Simulation summary

crystal, space group, case, theory, remark, result
copper gold oxide Cu₃AuO₂, No. 166, "temperature: 300, mass of: Au, mass: 107.9", "Boltzmann equation in r2SCAN+U, with Au's mass set to 107.9", -, "mean lattice thermal conductivity at 300 K by the Boltzmann equation in r2SCAN+U, with one element's mass changed 2.93 W/(m K); lattice thermal conductivity in its best direction at 300 K by the Boltzmann equation in r2SCAN+U, with one element's mass changed 3.16 W/(m K); lattice thermal conductivity in its worst direction at 300 K by the Boltzmann equation in r2SCAN+U, with one element's mass changed 2.45 W/(m K); ratio of the best direction's lattice thermal conductivity to the worst's at 300 K by the Boltzmann equation in r2SCAN+U, with one element's mass changed 1.29; mean lattice thermal conductivity with one isotope of each element at 300 K by the Boltzmann equation in r2SCAN+U, with one element's mass changed 2.95 W/(m K); mean width of the phonons, as a share of their frequency, at 300 K by the Boltzmann equation in r2SCAN+U, with one element's mass changed 4.29 %"
copper palladium oxide CuPdO₂, No. 53, "temperature: 300, mass of: O, mass: 48.0", "Boltzmann equation in r2SCAN+U, with O's mass set to 48", without scattering by spins, "mean lattice thermal conductivity at 300 K by the Boltzmann equation in r2SCAN+U, with one element's mass changed 37.74 W/(m K); lattice thermal conductivity in its best direction at 300 K by the Boltzmann equation in r2SCAN+U, with one element's mass changed 41.08 W/(m K); lattice thermal conductivity in its worst direction at 300 K by the Boltzmann equation in r2SCAN+U, with one element's mass changed 34.31 W/(m K); ratio of the best direction's lattice thermal conductivity to the worst's at 300 K by the Boltzmann equation in r2SCAN+U, with one element's mass changed 1.20; mean lattice thermal conductivity with one isotope of each element at 300 K by the Boltzmann equation in r2SCAN+U, with one element's mass changed 38.74 W/(m K); lattice thermal conductivity along a at 300 K by the Boltzmann equation in r2SCAN+U, with one element's mass changed 34.31 W/(m K)"